Computed values

formula & space group & system & functional & EA [eV] \\
\hline
La2CF2(01-12) surface & P-3m1 & terminated by LaF over C, from the bulk band edges & DFT-r2SCAN & 1.81 \\